DFT results

Cr2Ga3Si [Aem2] by DFT-r2SCAN => volume per atom 15.1 Å3/atom
NiAl2SiO6 [R3] by DFT-HSE06 (remark: the magnetic order is undecided) => largest atomic magnetic moment 1.69 μ_B, Js 0.27 T, E(lowest non-FM order) − E(FM) 0.0 meV per magnetic atom
MoCoP4 [P21], no spin by r2SCAN+rVV10 => crystallographic density Dx 5.56 g/cm³, cohesive energy per atom 4.71 eV atom⁻¹, total DOS at the Fermi energy 0.163 per eV per atom
ZrO(C2O4) [C2/c] by r2SCAN+rVV10 => crystallographic density Dx 2.90 g/cm³, formation energy with respect to competing phases 105 meV atom⁻¹, cohesive energy per atom 6.55 eV atom⁻¹